Computed values

According to r2SCAN+rVV10 with HSE06 band edges, F-43m AlAs(111)A on R-3c Al2O3(0001) has a valence band offset E_v(AlAs) − E_v(Al2O3) of 3.10 eV and a conduction band offset E_c(AlAs) − E_c(Al2O3) of -3.12 eV.
According to r2SCAN+rVV10 with HSE06 band edges, BaSO4 (001) covered by Ru (0001) has a φ_Bn of 4.11 eV.
At the r2SCAN+rVV10 level, TiSi (110) deposited on LuNiSb (110) (remark: this method failed a lab check: work of separation) shows a W_sep of 2.29 J/m2.
According to r2SCAN, the (50-1) surface of Fe8Co2Ga (space group C2/m) has a specific surface energy of 2.47 J/m2.